Task: estimate the DFT-PBEsol result for CsLi2ScBr6 in R-3 (remark: doubtful).
Answer: reciprocal of the direction-averaged inverse hole effective mass 1.017 m₀

Task: estimate the HSEsol+SOC result for HfGaSe in #129.
Answer: DOS within ~0.2 eV of EF 0.299 states/eV per atom

Q: What does hybrid DFT (HSE06) give for Y3Au2Ga in #123 (uniaxially strained by -0.75% along [100])?
A: The computed band-gap energy is 0.00 eV.

Task: estimate the DFT (r2SCAN) result for NaLuP2O6 in #146 (remark: without LO-TO splitting).
Answer: ω_max(Γ) 1265 cm-1